First-principles data

LC-ωPBE-D3(BJ)/SMD//B3LYP-D4 gives acid hydrolysis of the Si–O bond in the SiO2 cluster model SiF3-OSiH3 by aqueous H3O⁺ (1 M etchant, 2 more waters treated explicitly, associative channel) (remark: this method missed its lab check; in ωB97M-V/SMD it lies below a neighboring minimum, so is no barrier from that side; probably too high, as the hydronium must stay beside the bond) a Gibbs free energy of TS3 (Si-O bond cleavage) relative to the separated reactants at 25 °C of 67.0 kJ mol⁻¹.

r2SCAN ΔSCF on r2SCAN+rVV10 geometries gives a C atom (bonded to 3 H and N; one of 8 alike) of intact adsorbed Ti(NMe2)4 on bare Ge(100) slab with p(2×2) dimer buckling (adsorbed at a surface density of 0.78 × 10¹⁴ per cm²) (remark: its lab check passed, but had no case like this) a C 1s core ionization energy (relative to the vacuum level of the surface with no adsorbate, calibrated using one experimental peak) of 290.73 eV.